Calculated properties

Within r2SCAN+rVV10, antipolar orthorhombic (Pbca) HfO2 (clamped to the polar phase's (101) plane at -1% biaxial strain, in its own lowest orientation) is found to have a mean net Bader charge of Hf of 2.73 e and a mean net Bader charge of O of -1.36 e.